Simulation summary

trigonal ordered W0.5Mo0.5Se2 (P-3m1, trigonal), +3% biaxial strain in the (0001) plane / PBE+D3(BJ) / strain energy per atom: 23.34 meV per atom / average in-plane stress (tensile positive): 6.104 GPa
monoclinic zinc tin trioxide (C2/m, monoclinic), +3.6% uniaxial strain along [010], other dimensions held / r2SCAN meta-GGA / strain energy per atom: 14.14 meV per atom / longitudinal stress in uniaxial tension (+) or compression (−): 10.01 GPa
tetragonal ordered AlP0.5As0.5 (P-4m2, tetragonal), +4.5% shear strain between [001] and [110] / GFN1-xTB (tight binding) / strain energy per atom: 5.790 meV per atom / τ_shear: 1.927 GPa
InAlN2 (P3m1), -3% uniaxial strain along [0001] / WC / strain energy per atom: 10.22 meV per atom / longitudinal stress in uniaxial tension (+) or compression (−): -8.074 GPa
orthorhombic germanium(II) sulfide (Pnma, orthorhombic), +1% biaxial strain in the (100) plane / DFT-LDA / strain energy per atom: 1.403 meV per atom / average in-plane stress (tensile positive): 1.175 GPa
high quartz (silicon dioxide), +1.6% biaxial strain in the (11-20) plane, other dimensions held / Tersoff (force field) / strain energy per atom: 5.804 meV per atom / average in-plane stress (tensile positive): 3.964 GPa
ScCuTe2 (P3m1), +1% uniaxial strain along [11-20] / DFT (PBE) / strain energy per atom: 0.482 meV per atom / longitudinal stress in uniaxial tension (+) or compression (−): 0.625 GPa
Fe3TlTe3 (P63/m), +2.4% uniaxial strain along [0001], other dimensions held / CHGNet 0.3.0 (machine-learned potential) / strain energy per atom: 1.369 meV per atom / longitudinal stress in uniaxial tension (+) or compression (−): 0.512 GPa
NaSbSeTe, isolated sheet, +1.2% uniaxial strain along a shortest lattice vector / RPBE / strain energy per atom: 0.585 meV per atom / in-plane uniaxial stress (+ tensile, − compressive): 0.696 N/m
anatase (titania), +2% uniaxial strain along [110], other dimensions held / SCAN / strain energy per atom: 3.831 meV per atom / longitudinal stress in uniaxial tension (+) or compression (−): 6.417 GPa
trigonal ordered CuIn0.5Ga0.5O2 (P-3m1, trigonal), -1.2% uniaxial strain along [1-100] / DFT (PBEsol) / strain energy per atom: 0.878 meV per atom / longitudinal stress in uniaxial tension (+) or compression (−): -1.683 GPa
rhombohedral Bi2Te2Se (R-3m, rhombohedral), -4.5% biaxial strain in the (0001) plane, other dimensions held / DFT-LDA / strain energy per atom: 49.31 meV per atom / average in-plane stress (tensile positive): -6.183 GPa
hafnium(IV) selenide, isolated sheet, +1% biaxial strain in its plane / DFT (PBE) / strain energy per atom: 2.664 meV per atom / mean in-plane stress (σ_xx + σ_yy)/2 (negative in compression): 1.084 N/m
CuRuRhNiAl4 (Pmm2), +2.25% shear strain between [100] and [010] / PET-MAD-S 1.6 (machine-learned potential) / strain energy per atom: 2.593 meV per atom / τ_shear: 2.872 GPa
wakefieldite (yttrium vanadate), -1.5% uniaxial strain along [110] / MACE-MPA-0 (machine-learned potential) / strain energy per atom: 0.653 meV per atom / longitudinal stress in uniaxial tension (+) or compression (−): -0.985 GPa
SiGe (Imm2), -1.5% biaxial strain in the (001) plane / Tersoff (force field) / strain energy per atom: 5.665 meV per atom / average in-plane stress (tensile positive): -2.705 GPa